largely disordered Ca3Mo on amorphous HfSiO4 with 7 O/nm² between them by r2SCAN with HSE06 band edges (remark: a learned potential made the glass; doubtful) → p-type SBH 5.181 eV